the first transition state in the aqueous cleavage of the Si-Si bond of SiHF2-SiH3 (a cluster model of silicon) by water (helped by NH3) (3 further explicit waters, etchant at 1 mol/L, associative path; at this point: Si-O forms and 2 H transfers) was studied in B3LYP-D4/C-PCM, where its Si(central)–Si(leaving) bond length equals 2.350 Å, its imaginary frequency (absolute value) equals 601 1/cm, its internuclear distance of the nascent Si–O bond equals 1.945 Å and its entering group–reaction centre–leaving group angle equals 89 °.
the first transition state in the aqueous oxidation of the Si-Si bond of SiHF2-SiH3 (a cluster model of silicon) by peracetic acid with HF (3 further explicit waters, etchant at 1 mol/L, its parts already together, multistep oxidation; at this point: Si-O forms and 3 H transfers) was studied in B3LYP-D4/C-PCM, where its Si(central)–Si(leaving) bond length equals 2.345 Å, its imaginary frequency (absolute value) equals 497 1/cm, its internuclear distance of the nascent Si–O bond equals 2.117 Å and its entering group–reaction centre–leaving group angle equals 88 °.
the third intermediate in the aqueous cleavage of the Si-Si bond of SiF3-Si(SiH3)(GeH3)2 (a cluster model of SiGe) by F⁻ (3 further explicit waters, etchant at 1 mol/L, associative path; at this point: with the bond broken and a new group on the center) was studied in B3LYP-D4/C-PCM, where its Si(central)–Si(leaving) bond length equals 4.996 Å, its internuclear separation R(Si–O) of the new bond equals 1.674 Å and its entering group–reaction centre–leaving group bond angle equals 55 °.
the first intermediate in the aqueous cleavage of the Si-Si bond of SiH3-SiH3 (a cluster model of silicon) by F⁻ (4 further explicit waters, etchant at 1 mol/L, associative path; at this point: adduct) was studied in B3LYP-D4/C-PCM, where its Si(central)–Si(leaving) bond length equals 2.348 Å, its internuclear separation R(Si–F) of the new bond equals 1.908 Å and its entering group–reaction centre–leaving group bond angle equals 91 °.
Within B3LYP-D4/C-PCM, the second transition state in the aqueous oxidation of the Si-Si bond of SiH(OH)-Si on an edge of a ten-atom cage cut from silicon and capped with H, as on a (100) face (a cluster model of silicon) by H2SO5 (3 further explicit waters, etchant at 1 mol/L, its parts already together, multistep oxidation; at this point: Si-O forms, Si-Si breaks, O-O breaks and H transfer) is found to have a Si(central)–Si(leaving) bond length of 2.420 Å and an imaginary frequency (absolute value) of 281 1/cm.
Within B3LYP-D4/C-PCM, the fifth transition state in the aqueous oxidation of the Si-Si bond of SiF3-SiF3 (a cluster model of silicon) by peracetic acid (3 further explicit waters, etchant at 1 mol/L, multistep oxidation; at this point: 2 Si-O bonds form, Si-Si breaks and O-O breaks) is found to have a Si(central)–Si(leaving) bond length of 2.451 Å, an imaginary frequency (absolute value) of 344 1/cm, an internuclear distance of the nascent Si–O bond of 2.424 Å and an entering group–reaction centre–leaving group angle of 41 °.
the first transition state in the aqueous cleavage of the Si-Si bond of Si(OH)-Si at a corner of a ten-atom cage cut from silicon and capped with H, as on a (111) face (a cluster model of silicon) by water (helped by H3PO4) (3 further explicit waters, etchant at 1 mol/L, associative path; at this point: Si-O forms and H transfer) was studied in B3LYP-D4/C-PCM, where its Si(central)–Si(leaving) bond length equals 2.559 Å, its imaginary frequency (absolute value) equals 415 1/cm, its internuclear distance of the nascent Si–O bond equals 1.875 Å and its entering group–reaction centre–leaving group angle equals 177 °.
Within B3LYP-D4/C-PCM, the third intermediate in the aqueous cleavage of the Si-Si bond of SiF3-Si(SiH3)2GeH3 (a cluster model of SiGe) by OH⁻ (3 further explicit waters, etchant at 1 mol/L, associative path; at this point: with the bond broken and a new group on the center) is found to have a Si(central)–Si(leaving) bond length of 4.216 Å.
Within B3LYP-D4/C-PCM, the intermediate in the aqueous oxidation of the Si-Si bond of Si(OH)3-Si(GeH3)3 (a cluster model of SiGe) by H2O2 (3 further explicit waters, etchant at 1 mol/L, multistep oxidation; at this point: adduct) is found to have a Si(central)–Si(leaving) bond length of 2.378 Å.